tetragonal ordered W0.5Mo0.5Si2 in P4/mmm, (101) surface plane; r2SCAN; E_surf 2.32 J/m²
trigonal Sc6O5N in P-3m1, (01-13) surface plane; r2SCAN; E_surf 1.25 J/m²
hexagonal Sc2S3 (scandium(III) sulfide) in P63/m, (10-10) surface plane; r2SCAN; E_surf 0.44 J/m²
Er2Hg3Ga in P3m1, (10-13) surface; r2SCAN; E_surf 1.05 J/m²
cubic Sc3AsSe3 in I4132, (100) surface plane; r2SCAN+rVV10; E_surf 0.69 J/m²
monoclinic Cs6SBr in C2/m, (10-1) surface plane; r2SCAN+rVV10 (remark: perhaps lowered by a distortion); E_surf 0.13 J/m²
hexagonal Sr2AlRhO6 in P63/mmc, (10-12) surface plane; r2SCAN; E_surf 1.17 J/m²
HgCd3Sb3As2P3 in P21, (112) surface; r2SCAN (remark: may be polar); E_surf 0.49 J/m²
triclinic Sn17Te7S24Cl20 in P1, (001) surface plane; r2SCAN+rVV10; E_surf 0.14 J/m²
M'-YTaO4 in P2/c, (11-1) surface; r2SCAN; E_surf 0.97 J/m²
tetragonal Hg2GeTe4 in I-4, (001) surface plane; r2SCAN+rVV10 (remark: may be polar); E_surf 0.56 J/m²
cubic ordered CsHg0.5Cd0.5F3 in Fm-3m, (110) surface plane; PBEsol; E_surf 0.35 J/m²
tetragonal Cd3In4Al in I4/mmm, (213) surface plane; r2SCAN+rVV10; E_surf 0.60 J/m²
rhombohedral Ag2Sn2Te3 in R-3m, (01-15) surface plane; r2SCAN+rVV10; E_surf 0.34 J/m²
tetragonal CdSb2O4 in P42/mbc, (100) surface plane; r2SCAN; E_surf 0.41 J/m²
(BF3)(CF4)2(ClO2F) in P1, (100) surface; r2SCAN+rVV10; E_surf 0.10 J/m²